formula  case  theory  remark  isotropic part of the ¹⁷O hyperfine tensor [MHz]  anisotropic ¹⁷O hyperfine coupling constant b (A∥ = a + 2b) [MHz]  ¹⁷O nuclear quadrupole coupling e²Qq/h [MHz]  site spin magnetisation (Voronoi-cell integration) [electrons]
tetragonal rutile O2Sn  Mg(Sn) center, charge +1, spin 3/2, about Cs symmetry, nucleus: O with 2 Sn at 2.16 to 2.18 Å and 1 Mg at 2.22 Å, with the most spin, mean of 3 alike  DD-PBE0 on HSE06 geometries  a lower, rearranged state exists; the ground state is unsure  -16.9  -44.2  -14.1  0.922